First-principles data

crystal; method; initial-state Ti-Br bond length for the ligand that is lost [Å]; total Mayer-Wiberg bond order to the leaving ligand; reciprocal of the compliance constant of the bond that breaks [N/m]; net Bader charge on the leaving group in the reactant [e]; electronic dissociation energy to unrelaxed fragments [kJ/mol]
gas-phase reaction TiBr(NMe2)3 → Ti(NMe2)3 + Br; PBE0-D3(BJ); 2.431; 0.74; 154; -0.68; 462